Computed values

Q: What does r2SCAN give for BeZnSn2As4 (I-42m)?
A: The highest phonon frequency is 495 cm-1, the highest longitudinal phonon frequency at gamma is 488 cm-1, the mean phonon frequency is 196 cm-1, the Debye temperature of the mean phonon frequency is 376 K, the widest phonon gap is 172 cm-1 and the zero point energy is 36.5 meV/atom.

Task: estimate the r2SCAN result for scheelite-type PrAsO4.
Answer: isochoric specific heat at 298 K 0.395 J/(g K)

Q: What does r2SCAN give for phosgenite-type Pb2(CO3)Br2?
A: The rms displacement at 298 K (Pb, c) is 0.138 Å, the rms displacement at 298 K (Pb, perpendicular to c) is 0.162 Å, the rms displacement at 298 K (C, c) is 0.107 Å, the rms displacement at 298 K (C, perpendicular to c) is 0.112 Å, the rms displacement at 298 K (O, c) is 0.125 Å and the rms displacement at 298 K (O, perpendicular to c) is 0.142 Å.

Task: estimate the r2SCAN result for Ca3Ta2O8 (Cmce) (at 600 K).
Answer: median free path (heat carriers) 22 nm, median speed (heat carriers) 2.7 km/s and median lifetime (heat carriers) 7.9 ps

Task: estimate the r²SCAN + spin-orbit coupling result for holes in the valence band of IrSbSe4 (C2/m) (remark: The undoped crystal's own electrons and holes change the coefficient by 10 μV/K or more up to 10¹⁸ per cm³ at 600 K and up to 10¹⁹ at 900 K, and the second set's often at heavier doping and lower temperature too. Those values hang on the gap, and on giving electrons and holes the same relaxation time. r2SCAN usually makes a gap too narrow. HSE06 gives these bands a gap of 0.95 eV).
Answer: Seebeck coefficient at 600 K (doping 1e+18 per cm³) 509 μV/K, Seebeck coefficient at 600 K (doping 1e+19 per cm³) 416 μV/K, Seebeck coefficient at 600 K (doping 1e+20 per cm³) 233 μV/K and Seebeck coefficient at 600 K (doping 1e+21 per cm³) 119 μV/K

Q: What does r2SCAN give for MgIrF6 (R-3)?
A: The mean phonon frequency (Mg) is 325 cm-1, the mean phonon frequency (Ir) is 196 cm-1 and the mean phonon frequency (F) is 317 cm-1.

Task: estimate the r²SCAN+rVV10 result for Mg2P2Se6 (C2/m) (absolute temperature 600 K).
Answer: frequency below which heat is carried in 100 nm grains (50%) 48 cm-1 and frequency below which heat is carried in 100 nm grains (90%) 95 cm-1

Q: What does r2SCAN give for LiGeNbO5 (Pnma)?
A: The theoretical least direct gap is 4.29 eV.

Task: estimate the r²SCAN+rVV10 result for In3SbS6 (P21/m).
Answer: energy above hull 32 meV/atom, cohesive energy 3.55 eV/atom, density 4.76 g/cm³ and formation energy with spin-orbit coupling -0.629 eV/atom

Q: What does r²SCAN+rVV10 give for HfNI (R-3m) (absolute temperature 600 K)?
A: The median speed (heat carriers along the best direction) is 2.0 km/s and the median lifetime (heat carriers along the best direction) is 9.1 ps.

Task: estimate the r2SCAN result for LaAg2Si2 (I4/mmm).
Answer: electron phonon coupling lambda 0.24, three lowest branches share of lambda 20 %, superconducting temperature 0.00 K, superconducting temperature anisotropic 0.00 K, Sommerfeld coefficient with phonon enhancement 3.7 mJ/(K² mol of formula units) and states of both spins at Fermi level 0.26 per eV per atom

Task: estimate the r2SCAN result for CaCuF4 (I4/mcm).
Answer: mean on site force constant (Ca) 142 N/m, mean on site force constant (Cu) 261 N/m and mean on site force constant (F) 114 N/m